Simulation summary

A Zn atom (bonded to 2 C, and to 2 N of the surface) of intact adsorbed ZnEt2 on bare β-Si3N4(10-10) (coverage 0.76 per nm²) was studied in r2SCAN+rVV10 (remark: at best metastable, as a reacted form is lower), where its Zn-C bond length (min) equals 1.99 Å, its Zn-C bond length (max) equals 2.07 Å, its smallest r(Zn–N) to a substrate atom equals 2.14 Å, its longest Zn–N(surf) bond length equals 2.16 Å and its vertical position with respect to the top non-H surface atom prior to adsorption equals 1.6 Å.